Computed values

* Eu6ClF13 (#14): r2SCAN volumetric mass density 6.64 g/cm^3, decomposition energy (negative if stable) 8 meV/atom, E_coh 5.41 eV per atom, DOS at the Fermi level 1.45 per eV per atom
* strontium ruthenium arsenide (SrRu2As2) (#139): r2SCAN shear modulus μ 43 GPa, modulus of elasticity in tension 110 GPa
* sodium yttrium ruthenium silicide (NaYRu3Si3) (#129): r2SCAN bulk modulus 94 GPa
* Zn3Ge5Re4O6N10 (#160), (0001) slab: PBEsol (remark: may be polar) surface energy per unit area 1.70 J/m2
* Ag2Au7Al3O6 (C2/m), (10-1) surface: r2SCAN surface energy per unit area 0.96 J/m2
* Y2C2Te (Pnma), (012) surface: r2SCAN+rVV10 surface energy per unit area 1.13 J/m2
* lanthanum bismuth selenide (LaBiSe3) (#11), (001) slab: r2SCAN+D4 work function 3.52 eV
* Cs2MgP2S6 (#14): r2SCAN+rVV10 mean atomic volume 26.9 Å3/atom
* WIr8Tl (Cmcm): r2SCAN volumetric mass density 19.95 g/cm^3, decomposition energy (negative if stable) 57 meV/atom, E_coh 6.80 eV per atom, DOS at the Fermi level 0.63 per eV per atom
* UPtGe (R3m): HSE06 calculated band gap 0.86 eV
* zinc-blende BP (F-43m), (211) surface: r2SCAN+rVV10 (remark: may be polar) surface energy per unit area 2.67 J/m2
* TiNb15Co16Ge12Si4 (#6): r2SCAN mean atomic volume 13.7 Å3/atom
* yttrium actinium selenide (YAcSe3) (#63): r2SCAN+rVV10 ΔEf -2.32 eV per atom
* potassium rhodium oxide (KRh3O6) (#187): r2SCAN (remark: the magnetic order is undecided) total magnetic moment per atom 0.08 μ_B/atom
* Zr3B2N2 (#194): r2SCAN total magnetic moment per atom 0.00 μ_B/atom
* W6TeI10 (#155), (01-12) slab: r2SCAN (remark: on the first side of (01−12), next to Te and W) dissociative adsorption barrier of gas-phase H2 (r2SCAN) 2.79 eV, DFT-r2SCAN reaction barrier for H2 dissociation from the adsorbed molecular precursor 3.21 eV, r²SCAN transition state energy for dissociative chemisorption of H2 2.79 eV